First-principles data

According to r²SCAN, a Ga atom (bonded to 4 O; 2.94 Å from the defect) at an O vacancy holding two H (charge +2; as one H on metal and a hydroxyl; the missing O was bonded to 1 In, 1 Ga and 1 Zn; nearest metals In at 2.0 Å, Ga at 2.0 Å, Zn at 2.5 Å, Zn at 2.9 Å and Ga at 2.9 Å) in a-InGaZnO<sub>4</sub> (cooling rate 3 K/ps) (remark: not checked against measurements; a learned potential made the glass; without the cell's charged background, about 0.2 eV higher per unit of positive charge; with the core hole its sign may differ) has an initial-state ΔBE(Ga 1s) vs. the Ga mean in the defect-free film of 0.35 eV and a Ga 1s BE shift (initial state only, same atom, defective minus pristine) of 0.08 eV.